Simulation summary

| crystal | case | theory | remark | result |
|---|---|---|---|---|
| amorphous ternary oxide containing gallium and zinc in a mole ratio of 1 to 2 | Zn atom (bonded to 4 O; 3.36 Å from the defect) at an O vacancy (charge 0; the missing O was bonded to 1 Ga and 2 Zn; nearest metals Zn at 1.6 Å, Zn at 1.6 Å, Ga at 1.6 Å, Zn at 3.3 Å and Zn at 3.4 Å) | DFT-r2SCAN | such values missed their lab check; a learned potential made the glass | ⁶⁷Zn quadrupole coupling constant (C_Q) 12.5 MHz; EFG asymmetry parameter η 0.59 |
| a-In–Ga–Zn–O with cation ratio In:Ga:Zn = 2:1:3 | Zn atom (bonded to 4 O; 2.78 Å from the defect) at an O vacancy holding one H (charge +1; as H on metal; the missing O was bonded to 3 In and 1 Zn; nearest metals In at 2.0 Å, Zn at 2.3 Å, In at 2.4 Å, In at 2.5 Å and Zn at 2.8 Å) | HSE06 on r²SCAN geometries | such values missed their lab check; a learned potential made the glass | ⁶⁷Zn quadrupole coupling constant (C_Q) 21.5 MHz |